Simulation summary

PBEsol ΔSCF on r2SCAN+rVV10 geometries run on dehydrated a-SiO2 surface carrying free OH groups (1.4 per nm²) alongside strained, exposed Si atoms, C atom (in C2H6In; bonded to 3 H and In; one of 2 alike) of reacted InMe3 (split into C2H6In (on O) and CH3 (on Si)), coverage 0.69 per nm² (remark: not checked against measurements; one small patch, and a learned potential made the glass; the surface is metastable, as it has a lower form; other products may be lower) finished: C 1s BE shift relative to C coordinated to 3 H and one In in trimethylindium (TMI) vapor = 0.29 eV